With DD-PBE0 on HSE06 geometries, we obtain for a substitutional Rh impurity at the Si site (Rh<sub>Si</sub>) in 3C-SiC (F-43m, No. 216) (polytype 3C, defect charge -1, total spin 1, point group close to Cs) (remark: the ground state is unsure) a total spin population on the C atoms of 0.76 electrons, a total spin population on the Rh atoms of 0.52 electrons and a total spin population on the Si atoms of 0.72 electrons.
Calculations on the Si–C complex (Si<sub>C</sub>–C<sub>i</sub>) in diamond (C) (charge state +1, total spin 1/2, point group approx. Cs) with hybrid DFT (HSE06) yield a total spin population on the C atoms of 0.97 electrons and a total spin population on the Si atoms of 0.03 electrons.
Calculations on the C–Cl complex (C<sub>O</sub>–Cl<sub>O</sub>) in monoclinic ZrO<sub>2</sub> (P2<sub>1</sub>/c, No. 14) (defect charge -2, S = 1/2, O positions (4 × Zr, d<sub>avg</sub> = 2.21 Å) and (3 × Zr, d<sub>avg</sub> = 2.09 Å), ~C1 point symmetry) with r2SCAN on HSE06 geometries yield a total spin population on the C atoms of 0.00 electrons, a total spin population on the Cl atoms of 0.01 electrons, a total spin population on the O atoms of 0.28 electrons and a total spin population on the Zr atoms of 0.70 electrons.